GGA-PBE run on 4H-Cu [P63/mmc], (0001) surface, 14.5 Å film finished: density of states within about 0.2 eV of the Fermi level = 0.331 states/eV per atom
SevenNet-l3i5 (machine-learned potential) run on SnPb3Te4 [Pm-3m] finished: formation energy = -0.39 eV per atom
r²SCAN+D3(BJ) run on 1T-hafnium disulfide finished: volume = 22.2 Å³ per atom
PBE+rVV10L run on (110)-oriented CoSbO4 surface [Imma], film thickness 8.4 Å finished: ionization potential = 5.76 eV
DFT-LDA run on NbW2S5Se [Cm], sheet, 1 layer (remark: doubtful) finished: work function = 5.87 eV
PBE+D3(BJ) run on Bi2InSbSe6 [Cm] finished: mean distance from Se to its 3 nearest neighbours = 2.850 Å
DFT-LDA run on LaMnCoGe [R3m] finished: volume = 17.9 Å³ per atom
PET-OMat-S (machine-learned potential) run on InGaSb2 [P3m1], Pb substituting for In, 1 in 9 finished: substitution energy = 0.71 eV
MACE-MPA-0 (machine-learned potential) run on ScInO3 [R-3] finished: elastic constant C44 = 70.23 GPa, Poisson's ratio (Hill average) = 0.310, longitudinal speed of sound in a polycrystal = 6.843 km/s, transverse speed of sound in a polycrystal = 3.591 km/s, elastic Debye temperature = 513.4 K
DFT-LDA run on Ca3Ag3AsP2 [P-62c] finished: calculated band gap = 0.00 eV
AM05 run on TiAl [Pmmm], (110) surface, 9.5 Å film finished: density of states within about 0.2 eV of the Fermi level = 1.135 states/eV per atom
GGA-PBEsol run on (001)-oriented Sc2InN3 surface [Immm], film thickness 9.6 Å finished: electron affinity = 3.09 eV
DFT-LDA run on TiTaSi4 [C2/m], (100) surface, 20.4 Å film (remark: doubtful: it includes the strain energy of another functional's geometry) finished: surface energy = 1.86 J/m²
GGA-PBEsol run on Al3Ga2P3As2 [Cm], neutral Al vacancy (next to 4 As), 30-atom cell finished: mean outward shift of the defect site's first shell of neighbours = -0.313 Å, largest shift of a host atom = 0.319 Å
GGA-PBEsol run on CoPtGeSi [Pmc21], (010) surface, 12.1 Å film finished: calculated band gap = 0.00 eV
r2SCAN meta-GGA run on NbSi3C4 [P3m1], neutral C vacancy (site 2 of 4), 32-atom cell finished: density of states within about 0.4 eV of the Fermi level = 0.281 states/eV per atom
rev-vdW-DF2 run on WMoSTe3 [Pmc2_1] finished: calculated smallest direct gap = 0.824 eV
GGA-PBE run on CoPdGeSi [P4mm] finished: mean Fermi velocity = 3.555 10⁵ m/s, shear modulus (Hill average) = 42.33 GPa, Young's modulus (Hill average) = 116.3 GPa, elastic constant C11 = 165.7 GPa, elastic constant C12 = 155.3 GPa, elastic constant C13 = 130.5 GPa
GGA-PBE run on (11-20)-oriented In2GaP2Sb surface [P3m1], film thickness 8.5 Å finished: electron affinity = 3.95 eV
PBE+D3(BJ) run on AuInSe2 [R3m], freestanding sheet, number of layers: 1 (remark: doubtful: the k-points may have missed a band edge, or a crossing of bands) finished: electron affinity = 4.44 eV
SevenNet-0 (machine-learned potential) run on 2H-calcium digermanide finished: volume = 24.1 Å³ per atom
r2SCAN meta-GGA run on (110)-oriented Nb5CN4 surface [I4/m], film thickness 9.9 Å (remark: doubtful: it includes the strain energy of another functional's geometry) finished: surface energy = 1.70 J/m²
PET-OMat-S (machine-learned potential) run on Cd4TeS3 [P-43m] finished: bulk modulus = 47 GPa
r²SCAN+rVV10 run on Mo3S4SeTe [Cm] finished: hole mass (harmonic mean over directions) = 0.908 m_e